Computed values

Formula	Space group	System	Functional	Remark	Result
beta-B2O3	Cmc21	H interstitial	HSE06 hybrid DFT	-	E(+/-) - E_VBM 5.30 eV; E_CBM - E(+/-) 5.33 eV
MnTe2S6	C2/m	(100) surface, ending in S over Te	r²SCAN+rVV10	-	surface energy σ 0.26 J/m2
(011) O8SnTi3 surface	Immm	top layer 2 O, then 2 Ti, from the bulk band edges	HSE06 hybrid DFT	-	ionization energy 8.59 eV
OZn	-	Er substituting for Zn	r²SCAN with HSE06 band edges	further charges may be stable; 4f levels left out	E_CBM - E(+/0) 0.03 eV
BaGe(AsO4)2	C2/m	(100) surface, ending in O over O and As, from the bulk band edges	r2SCAN meta-GGA	-	CBM depth below vacuum 5.24 eV
HgP14Pb	Pnma	Ge substituting for P, on the 4c site with fractional coordinates (0.09, 0.25, 0.39)	HSE06 hybrid DFT	-	E(+/0) - E_VBM 0.43 eV; E_CBM - E(+/0) 1.61 eV; E(0/-) - E_VBM 0.68 eV; E_CBM - E(0/-) 1.36 eV
(010) LaMnSi2 surface	Cmcm	top layer Si, then 2 Mn	r2SCAN meta-GGA	-	E_vac − E_F 5.17 eV
Ba3Nb2O9Sr	P63/m	-	r2SCAN meta-GGA	-	Nb–O nearest-neighbor distance 1.89 Å; Sr–O nearest-neighbor distance 2.45 Å; Ba–O nearest-neighbor distance 2.69 Å
Pd2Te3	R-3m	-	r²SCAN+rVV10	-	ΔE_f -0.31 eV atom⁻¹
Ca2W2N5	C2/m	dilute Ba solute	r2SCAN meta-GGA	it replaces Ca; with a chemical potential of -2.83 eV for the replaced atom	E_sol relative to the pure solute element -2.40 eV
Al12Ce3Ru4	P63/mmc	Al–Ru antisite pair, charge: 0	r2SCAN meta-GGA	-	antisite pair formation energy (nearby sites) 1.37 eV
SZn	P3m1	neutral Zn vacancy, Wyckoff 1c, x = 2/3, y = 1/3, z = 0.3, Zn-rich growth	r2SCAN meta-GGA	-	formation energy E_f 4.66 eV